formula	system	functional	remark	principal ¹⁷O hyperfine value (smallest in size) [MHz]	principal ¹⁷O hyperfine value (middle in size) [MHz]	principal ¹⁷O hyperfine value (largest in size) [MHz]	core-polarization part of the isotropic ¹⁷O hyperfine coupling [MHz]
α-quartz SiO₂	H at an interstitial site complexed with As incorporated on the Si sublattice, charge -1, spin 1/2, about C1 symmetry, nucleus: O with 1 Si at 1.58 Å and 1 As at 1.92 Å, 1.92 Å from the atom with the most spin	HSE06	this charge is never the stable one	-0.13	1.27	-42.6	11.1
monoclinic HfO₂	Fe at an interstitial site, charge +1, spin 3/2, about Ci symmetry, nucleus: O with 4 Hf at 2.17 to 2.27 Å, 2.61 Å from the atom with the most spin, mean of 2 alike	HSE06	-	-4.24	-4.31	-8.75	0.79